Calculated properties

Crystal & Space group & Case & Functional & Result \\
\hline
Zn6STe5 & P3m1, No. 156 & (10-10)-plane biaxial strain: +3%, cell clamped out of plane & Stillinger-Weber (force field) & total energy per atom referenced to zero strain 20.44 meV atom⁻¹; mean biaxial stress (tension positive) 3.890 GPa \\
NaBrF2 & R-3m, No. 166 & (0001)-plane biaxial strain: -3.6%, cell clamped out of plane & DD-RSH-CAM & computed band-gap energy 5.6 eV \\
MgHgZnTe3 & Imm2, No. 44 & - & HSE06 & E_f -0.6 eV atom⁻¹ \\
NpSi2 & C2/c & +3% biaxial strain in the (010) plane & N12 & net magnetic moment μ 0.0 μB/atom \\